Simulation summary

When a lone In adatom at a square-microfaceted A step on Zn(0001) is calculated with r2SCAN+rVV10 (remark: this method missed its lab check on barriers), the diffusion barrier for hopping along the lower step edge is 0.075 eV, the step-descent barrier by hopping, from the upper step edge is 0.138 eV and the Eex for descent of the step (from the upper edge) is 0.176 eV.